DFT results

Hf4NbC2N3 [Cm], neutral Hf vacancy (site 4 of 4), 30-atom cell / r2SCAN / DOS within ~0.4 eV of E_F 0.230 states/eV per atom
CaCo₂In₉ [P6/mmm], Rh substitutional on Co (Rh_Co), 1-in-6 replacement / vdW-DF3-opt2 / DOS within ~0.4 eV of E_F 0.386 states/eV per atom